{"formula": "hexagonal CrN2 (chromium dinitride)", "sg": "P-6m2, No. 187", "xc": "DFT-r2SCAN", "mean vibrational wavenumber of the Cr sublattice [cm⁻¹]": 414, "mean vibrational wavenumber of the N sublattice [cm⁻¹]": 701}
{"formula": "tetragonal rubidium manganese arsenide RbMnAs", "sg": "P4/nmm, No. 129", "xc": "r2SCAN+rVV10", "mean vibrational wavenumber of the Rb sublattice [cm⁻¹]": 83, "mean vibrational wavenumber of the Mn sublattice [cm⁻¹]": 161, "mean vibrational wavenumber of the As sublattice [cm⁻¹]": 144}
{"formula": "Heusler Co2FeGe", "sg": "Fm-3m", "xc": "DFT-r2SCAN", "mean vibrational wavenumber of the Co sublattice [cm⁻¹]": 214, "mean vibrational wavenumber of the Fe sublattice [cm⁻¹]": 221, "mean vibrational wavenumber of the Ge sublattice [cm⁻¹]": 192}
{"formula": "cubic copper tin oxide Cu6SnO8", "sg": "Fm-3m, No. 225", "xc": "DFT-r2SCAN", "mean vibrational wavenumber of the Cu sublattice [cm⁻¹]": 224, "mean vibrational wavenumber of the Sn sublattice [cm⁻¹]": 182, "mean vibrational wavenumber of the O sublattice [cm⁻¹]": 467}
{"formula": "V5Te4", "sg": "C2/m", "xc": "DFT-r2SCAN", "mean vibrational wavenumber of the V sublattice [cm⁻¹]": 200, "mean vibrational wavenumber of the Te sublattice [cm⁻¹]": 118}
{"formula": "Al2SiO", "sg": "I-42d", "xc": "DFT-r2SCAN", "mean vibrational wavenumber of the Al sublattice [cm⁻¹]": 285, "mean vibrational wavenumber of the Si sublattice [cm⁻¹]": 301, "mean vibrational wavenumber of the O sublattice [cm⁻¹]": 367}
{"formula": "orthorhombic zirconium platinum silicide ZrPtSi", "sg": "Pnma, No. 62", "xc": "DFT-r2SCAN", "mean vibrational wavenumber of the Zr sublattice [cm⁻¹]": 180, "mean vibrational wavenumber of the Pt sublattice [cm⁻¹]": 112, "mean vibrational wavenumber of the Si sublattice [cm⁻¹]": 333}
{"formula": "MnP-type cobalt arsenide", "xc": "DFT-r2SCAN", "mean vibrational wavenumber of the Co sublattice [cm⁻¹]": 196, "mean vibrational wavenumber of the As sublattice [cm⁻¹]": 195}
{"formula": "Sc4Ti3O12", "sg": "P1", "xc": "DFT-r2SCAN", "mean vibrational wavenumber of the Sc sublattice [cm⁻¹]": 275, "mean vibrational wavenumber of the Ti sublattice [cm⁻¹]": 297, "mean vibrational wavenumber of the O sublattice [cm⁻¹]": 443}
{"formula": "rhombohedral magnesium tungsten fluoride MgWF6", "sg": "R-3, No. 148", "xc": "r2SCAN+U", "mean vibrational wavenumber of the Mg sublattice [cm⁻¹]": 341, "mean vibrational wavenumber of the W sublattice [cm⁻¹]": 178, "mean vibrational wavenumber of the F sublattice [cm⁻¹]": 292}
{"formula": "trigonal CaSb4Te7", "sg": "P-3m1, No. 164", "xc": "r2SCAN+rVV10", "mean vibrational wavenumber of the Ca sublattice [cm⁻¹]": 165, "mean vibrational wavenumber of the Sb sublattice [cm⁻¹]": 90, "mean vibrational wavenumber of the Te sublattice [cm⁻¹]": 90}
{"formula": "β-strontium cyanamide", "xc": "DFT-r2SCAN", "mean vibrational wavenumber of the Sr sublattice [cm⁻¹]": 129, "mean vibrational wavenumber of the C sublattice [cm⁻¹]": 845, "mean vibrational wavenumber of the N sublattice [cm⁻¹]": 544}
{"formula": "monoclinic silver nickel fluoride Ag2Ni3F8", "sg": "C2/m, No. 12", "xc": "r2SCAN+U", "mean vibrational wavenumber of the Ag sublattice [cm⁻¹]": 86, "mean vibrational wavenumber of the Ni sublattice [cm⁻¹]": 232, "mean vibrational wavenumber of the F sublattice [cm⁻¹]": 295}
{"formula": "triclinic cobalt nickel silicide CoNi7Si8", "sg": "P-1, No. 2", "xc": "DFT-r2SCAN", "mean vibrational wavenumber of the Co sublattice [cm⁻¹]": 239, "mean vibrational wavenumber of the Ni sublattice [cm⁻¹]": 214, "mean vibrational wavenumber of the Si sublattice [cm⁻¹]": 317}
{"formula": "tetragonal barium copper oxide Ba2CuO4", "sg": "I4/mmm, No. 139", "xc": "DFT-r2SCAN", "mean vibrational wavenumber of the Ba sublattice [cm⁻¹]": 115, "mean vibrational wavenumber of the Cu sublattice [cm⁻¹]": 247, "mean vibrational wavenumber of the O sublattice [cm⁻¹]": 314}
{"formula": "tetragonal lanthanum bismuth vanadium oxide LaBiV2O8", "sg": "I-4m2, No. 119", "xc": "DFT-r2SCAN", "mean vibrational wavenumber of the La sublattice [cm⁻¹]": 141, "mean vibrational wavenumber of the Bi sublattice [cm⁻¹]": 76, "mean vibrational wavenumber of the V sublattice [cm⁻¹]": 418, "mean vibrational wavenumber of the O sublattice [cm⁻¹]": 399}
{"formula": "monoclinic C2H6N4O", "sg": "P2_1/c, No. 14", "xc": "r2SCAN+rVV10", "mean vibrational wavenumber of the C sublattice [cm⁻¹]": 918, "mean vibrational wavenumber of the H sublattice [cm⁻¹]": 1728, "mean vibrational wavenumber of the O sublattice [cm⁻¹]": 474, "mean vibrational wavenumber of the N sublattice [cm⁻¹]": 619}
{"formula": "Cs2MnF4", "sg": "I4/mmm", "xc": "r2SCAN+U", "mean vibrational wavenumber of the Cs sublattice [cm⁻¹]": 70, "mean vibrational wavenumber of the Mn sublattice [cm⁻¹]": 199, "mean vibrational wavenumber of the F sublattice [cm⁻¹]": 213}
{"formula": "In2IrO6", "sg": "P42/mnm", "xc": "DFT-r2SCAN", "mean vibrational wavenumber of the In sublattice [cm⁻¹]": 164, "mean vibrational wavenumber of the Ir sublattice [cm⁻¹]": 209, "mean vibrational wavenumber of the O sublattice [cm⁻¹]": 446}
{"formula": "monoclinic zinc aluminum oxide ZnAl4O7", "sg": "C2/c, No. 15", "xc": "DFT-r2SCAN", "mean vibrational wavenumber of the Zn sublattice [cm⁻¹]": 182, "mean vibrational wavenumber of the Al sublattice [cm⁻¹]": 466, "mean vibrational wavenumber of the O sublattice [cm⁻¹]": 505}
{"formula": "ZnNi2IrO6", "sg": "R3", "xc": "r2SCAN+U", "mean vibrational wavenumber of the Zn sublattice [cm⁻¹]": 169, "mean vibrational wavenumber of the Ni sublattice [cm⁻¹]": 235, "mean vibrational wavenumber of the Ir sublattice [cm⁻¹]": 200, "mean vibrational wavenumber of the O sublattice [cm⁻¹]": 455}
{"formula": "hexagonal lanthanum nickel gallium sulfide La3NiGaS7", "sg": "P6_3, No. 173", "xc": "DFT-r2SCAN", "mean vibrational wavenumber of the La sublattice [cm⁻¹]": 106, "mean vibrational wavenumber of the Ni sublattice [cm⁻¹]": 141, "mean vibrational wavenumber of the Ga sublattice [cm⁻¹]": 187, "mean vibrational wavenumber of the S sublattice [cm⁻¹]": 228}
{"formula": "rhombohedral copper tantalum fluoride CuTaF6", "sg": "R-3, No. 148", "xc": "DFT-r2SCAN", "mean vibrational wavenumber of the Cu sublattice [cm⁻¹]": 111, "mean vibrational wavenumber of the Ta sublattice [cm⁻¹]": 170, "mean vibrational wavenumber of the F sublattice [cm⁻¹]": 292}
{"formula": "rhombohedral MgPt(BO3)2", "sg": "R-3, No. 148", "xc": "DFT-r2SCAN", "mean vibrational wavenumber of the Mg sublattice [cm⁻¹]": 310, "mean vibrational wavenumber of the Pt sublattice [cm⁻¹]": 207, "mean vibrational wavenumber of the B sublattice [cm⁻¹]": 901, "mean vibrational wavenumber of the O sublattice [cm⁻¹]": 560}